Task: estimate the GGA-PBEsol result for Pb2TiSnO6 in Pmm2 (-2.4% biaxial strain in the (001) plane).
Answer: calculated smallest direct gap 1.990 eV

Task: estimate the LDA result for chalcopyrite copper thiogallate.
Answer: calculated smallest direct gap 0.503 eV
When it is measured, the band gap is 2.4 eV (chalcopyrite, direct).

Task: estimate the B3LYP result for Hf3ZrO8 in P1.
Answer: calculated smallest direct gap 5.835 eV

Q: What does rev-vdW-DF2 give for ordered NaCl0.5I0.5 in Amm2, orthorhombic (using the In2ClI cell parameters)?
A: The calculated smallest direct gap is 3.040 eV.

Task: estimate the GW (G0W0 from PBE) result for rock salt barium monotelluride in Fm-3m, cubic (+1.2% axial strain in the [001] direction).
Answer: calculated smallest direct gap 3.046 eV

Q: What does RPBE give for orthorhombic sodium fluoborate (+1% biaxial strain parallel to (100), zero out-of-plane strain)?
A: The calculated smallest direct gap is 8.002 eV.

Q: What does GGA-PBE give for ordered Ge0.5Si0.5C in R3m, rhombohedral?
A: The calculated smallest direct gap is 2.721 eV.

Q: What does mBJ give for AlGaBN3 in P3m1, trigonal?
A: The calculated smallest direct gap is 4.082 eV.

Task: estimate the PBE+D3 result for PbCd2Te3 in P3m1 (on the lattice of HgCd2Te3).
Answer: calculated smallest direct gap 1.366 eV

Q: What does LAK give for a sheet of WMoSe4 (on the lattice of WMoS4)?
A: The calculated smallest direct gap is 1.616 eV.

Q: What does GGA-PBE give for ordered Sr0.5Ca0.5ZrO3 in P4/mmm, tetragonal (using the SrCaTi2O6 cell parameters)?
A: The calculated smallest direct gap is 3.551 eV.

Q: What does GGA-PBEsol give for Al4GaInP6 in C222, orthorhombic (+1.5% axial strain in the [010] direction)?
A: The calculated smallest direct gap is 1.427 eV.